Computed values

compound  symmetry  case  theory  result
MgBe2Te3  Cc  -  r²SCAN+rVV10  lattice thermal conductivity along the most conductive direction at room temperature (BTE, r2SCAN) 16.03 W/(m K)
MgCd3Sb8  No. 21  temperature: 300  r²SCAN+rVV10  lattice thermal conductivity along the most conductive direction at room temperature (BTE, r2SCAN) 1.88 W/(m K); direction-averaged phonon thermal conductivity of the isotopically pure crystal at room temperature from the Boltzmann transport equation with r2SCAN 1.45 W/(m K); 4ph scattering rate Γ_4ph normalised by the total rate for heat-carrying modes at room temperature (BTE with r2SCAN force constants) 12.0 %; mean free path above which phonons carry half of the heat at room temperature (Boltzmann transport, r²SCAN) 58.1 nm; κ_L along a at room temperature (BTE, r2SCAN) 1.12 W/(m K); component of the lattice thermal conductivity tensor along b at room temperature (DFT-r2SCAN, BTE) 1.33 W/(m K)
GeSiSe4  No. 82  temperature: 300  r²SCAN+rVV10  lattice thermal conductivity along the most conductive direction at room temperature (BTE, r2SCAN) 5.83 W/(m K); direction-averaged phonon thermal conductivity of the isotopically pure crystal at room temperature from the Boltzmann transport equation with r2SCAN 4.69 W/(m K); 4ph scattering rate Γ_4ph normalised by the total rate for heat-carrying modes at room temperature (BTE with r2SCAN force constants) 10.3 %; mean free path above which phonons carry half of the heat at room temperature (Boltzmann transport, r²SCAN) 35.7 nm; κ_L along a at room temperature (BTE, r2SCAN) 3.89 W/(m K); component of the lattice thermal conductivity tensor along b at room temperature (DFT-r2SCAN, BTE) 3.89 W/(m K)
ZnCo2O4  Fd-3m  temperature: 300  r2SCAN meta-GGA  lattice thermal conductivity along the most conductive direction at room temperature (BTE, r2SCAN) 57.73 W/(m K); direction-averaged phonon thermal conductivity of the isotopically pure crystal at room temperature from the Boltzmann transport equation with r2SCAN 60.01 W/(m K); 4ph scattering rate Γ_4ph normalised by the total rate for heat-carrying modes at room temperature (BTE with r2SCAN force constants) 4.1 %; mean free path above which phonons carry half of the heat at room temperature (Boltzmann transport, r²SCAN) 216.4 nm; κ_L along a at room temperature (BTE, r2SCAN) 57.73 W/(m K); component of the lattice thermal conductivity tensor along b at room temperature (DFT-r2SCAN, BTE) 57.73 W/(m K)
Li3BaYCd2Sb4  No. 156  temperature: 300  r2SCAN meta-GGA  lattice thermal conductivity along the most conductive direction at room temperature (BTE, r2SCAN) 1.74 W/(m K); direction-averaged phonon thermal conductivity of the isotopically pure crystal at room temperature from the Boltzmann transport equation with r2SCAN 1.52 W/(m K); 4ph scattering rate Γ_4ph normalised by the total rate for heat-carrying modes at room temperature (BTE with r2SCAN force constants) 12.4 %; mean free path above which phonons carry half of the heat at room temperature (Boltzmann transport, r²SCAN) 34.5 nm; κ_L along a at room temperature (BTE, r2SCAN) 1.74 W/(m K); component of the lattice thermal conductivity tensor along b at room temperature (DFT-r2SCAN, BTE) 1.74 W/(m K)
YScO2(O2)  Cm  -  r2SCAN meta-GGA  lattice thermal conductivity along the most conductive direction at room temperature (BTE, r2SCAN) 13.73 W/(m K)
delafossite AuAlO2  No. 166  temperature: 300  r2SCAN meta-GGA  lattice thermal conductivity along the most conductive direction at room temperature (BTE, r2SCAN) 40.39 W/(m K); direction-averaged phonon thermal conductivity of the isotopically pure crystal at room temperature from the Boltzmann transport equation with r2SCAN 38.80 W/(m K); 4ph scattering rate Γ_4ph normalised by the total rate for heat-carrying modes at room temperature (BTE with r2SCAN force constants) 11.7 %; mean free path above which phonons carry half of the heat at room temperature (Boltzmann transport, r²SCAN) 48.0 nm; κ_L along a at room temperature (BTE, r2SCAN) 40.39 W/(m K); component of the lattice thermal conductivity tensor along b at room temperature (DFT-r2SCAN, BTE) 40.39 W/(m K)
Li2BeSiO4  P21/c  -  r2SCAN meta-GGA  lattice thermal conductivity along the most conductive direction at room temperature (BTE, r2SCAN) 13.73 W/(m K)